First-principles data

Compound, Space group, lab value, Method, Result
MoSI, P-1, -, HSE06, calculated band gap 0.59 eV
AgNbO3, "I4cm, no. 108", AgNbO3 (phase not stated): density 6.8 g/cm³ (theoretical (X-ray) density), r²SCAN, density 6.74 g/cm^3; decomposition energy ΔE_d (compound minus competing phases) 23 meV/atom; cohesive energy E_c 5.64 eV/atom
BeB2S4, "Pc, no. 7", -, HSEsol, calculated band gap 3.57 eV
Tl2MgSc4S8, "P2/m, no. 10", -, r2SCAN+rVV10, ΔE_f -1.81 eV/atom
Pd3Bi, "I4/mmm, no. 139", -, r²SCAN, density 12.68 g/cm^3; cohesive energy E_c 3.88 eV/atom; electronic density of states at the Fermi level N(E_F) 0.36 per eV per atom
LiMgPdSn-type TiFeCoAl, -, -, GGA-PBEsol, ΔE_f -0.60 eV/atom
Mn2Ni6H, P4/mmm, -, r²SCAN, ΔE_f -0.18 eV/atom
BaYFe4O7, C2, -, r2SCAN+U, net magnetization 0.00 Bohr magnetons per atom
TeO2, P-421m, "TeO2 (paratellurite, P41212): bulk modulus 44.4 GPa (powder, isothermal, diamond anvil cell XRD)", r2SCAN+rVV10, K_0 42 GPa
AcTaO4, Cmc21, -, HSE06, calculated direct gap E_g^dir 4.84 eV
Ti3Sb2Te, P63/mmc, -, r²SCAN, max. atomic moment 0.96 Bohr magnetons; μ_0M_s 0.00 T; absolute DOS spin polarization at E_F 0.0 %; energy by which FM order is favored over the best competing order -50 meV per magnetic atom
AgCo2F6, "P1, no. 1", -, r2SCAN+U, density 4.81 g/cm^3; decomposition energy ΔE_d (compound minus competing phases) 32 meV/atom
YScAs, I4/mmm, -, GGA-PBE, ΔE_f -1.03 eV/atom
ordered Ta0.5Nb0.5N, "I-42m, no. 121", -, GGA-PBEsol, ΔE_f -1.15 eV/atom
NaMnPO4·3H2O, "P3, no. 143", -, r2SCAN+U+rVV10, ΔE_f -1.66 eV/atom
Sc2Ni3Be14, "R-3m, no. 166", -, r²SCAN, ΔE_f -0.29 eV/atom